DFT results

HSE06 predicts that NaMoTl2F6 (Fm-3m) (-1% biaxial strain in the (111) plane) (remark: without LO-TO splitting) has a top optical phonon of 529 cm⁻¹.
PET-OMat-S (machine-learned potential) gives Hg3HfTi2N6 (C2/m) (remark: without LO-TO splitting) a top optical phonon of 694 cm⁻¹.
rVV10 predicts that Pb2TeBr2 (R-3m) (on the lattice of Pb2SeBr2) (remark: without LO-TO splitting) has a top optical phonon of 143 cm⁻¹.
r2SCAN+D3(BJ) predicts that In2ZrN2 (R-3m) (remark: without LO-TO splitting) has a top optical phonon of 572 cm⁻¹.
MACE-MPA-0 (machine-learned potential) gives ordered Mg0.6Zn0.4O (C2/m) (-1.5% biaxial strain in the (010) plane) (remark: without LO-TO splitting) a top optical phonon of 536 cm⁻¹.
HSE06 gives Sr2HfO4 (Pbam) (+1.5% biaxial strain in the (001) plane) (remark: without LO-TO splitting) a top optical phonon of 632 cm⁻¹.
PBEsol gives Ti5VNiPd (Pmm2) (+4.5% biaxial strain in the (100) plane) (remark: without LO-TO splitting) a top optical phonon of 322 cm⁻¹.
r2SCAN predicts that In4BiSb2Se (I-42m) (-1% biaxial strain in the (100) plane) (remark: without LO-TO splitting) has a top optical phonon of 168 cm⁻¹.
r2SCAN gives CdZn2WAs4 (I-42m) (on the lattice of MgZn2WAs4) (remark: without LO-TO splitting) a top optical phonon of 275 cm⁻¹.
PBEsol gives ordered InP0.875As0.125 (R3m) (remark: without LO-TO splitting) a top optical phonon of 329 cm⁻¹.
PET-OMAD-S (machine-learned potential) predicts that Ca4GeS5 (I4) (remark: without LO-TO splitting) has a top optical phonon of 251 cm⁻¹.
r2SCAN+D3(BJ) predicts that NaRa2O6I (Fm-3m) (remark: without LO-TO splitting) has a top optical phonon of 702 cm⁻¹.
MACE-MPA-0 (machine-learned potential) gives CdZrSeO6 (P312) (on the lattice of CdTiSeO6) (remark: without LO-TO splitting) a top optical phonon of 689 cm⁻¹.
HSE06 gives Ba2ScO3F (P4/nmm) (remark: without LO-TO splitting) a top optical phonon of 604 cm⁻¹.
PET-OMAD-S (machine-learned potential) gives LaCuAl5 (P4/mmm) (remark: without LO-TO splitting) a top optical phonon of 305 cm⁻¹.
HSE06 predicts that La2IrTe (R-3m) (remark: without LO-TO splitting) has a top optical phonon of 153 cm⁻¹.